{"compound": "rhombohedral lutetium indium niobium nitride (Lu15In4NbN20)", "space_group": "R3m, no. 160", "method": "r2SCAN", "shear modulus G [GPa]": 132, "elastic modulus [GPa]": 322}